First-principles data

Formula  Symmetry  Theory  Remark  Formation energy from the elements [eV atom⁻¹]
Li2LuBiTe4  P2/m  AM05  -  -0.85
sodium potassium chloride (NaK2Cl3)  I4/mmm, #139  LDA  -  -2.05
Ga7N3Sb4  R3, #146  AM05  doubtful: it includes the strain energy of another functional's geometry  -0.06
PbZn3SSe3  Cm, #8  HSE06  -  -0.71
Mg-Y-Ag compound Mg2Y3Ag  P4/mmm, #123  PET-OMat-S (machine-learned potential)  -  -0.18
lanthanum copper phosphide (LaCuP2)  I-4m2, #119  PET-OMat-S (machine-learned potential)  -  -0.89
strontium lanthanum platinum phosphide (SrLaPt2P2)  P-3m1, #164  vdW-DF2  doubtful: it includes the strain energy of another functional's geometry  -1.23
Hf-Pt-Pd compound HfPtPd2  P4/mmm, #123  MS2  doubtful: it includes the strain energy of another functional's geometry  -0.96
Sb2OSe2  C2/m, #12  PBEsol+D3(BJ)  doubtful: it includes the strain energy of another functional's geometry  -0.59
iridium nickel germanide (IrNiGe4)  P4/mmm, #123  MACE-MPA-0 (machine-learned potential)  -  -0.20
potassium cadmium bromide (K2CdBr4)  C2/m, #12  r²SCAN  -  -1.68
Sc-Rh-Cu-Mg compound ScRhCuMg  F-43m, #216  HSE06  -  -0.58
Ir3WO8  Immm  vdW-DF2  doubtful: it includes the strain energy of another functional's geometry  -1.45
strontium nickel phosphide (Sr2NiP)  Amm2, #38  HSE06  doubtful: it includes the strain energy of another functional's geometry  -0.63
beryllium cadmium zinc oxide (BeCdZn2O4)  R3m, #160  r2SCAN+D3(BJ)-ATM  doubtful: it includes the strain energy of another functional's geometry  -1.68
MgCdZnS3  P1  MACE-MPA-0+D3(BJ) (machine-learned potential)  -  -1.01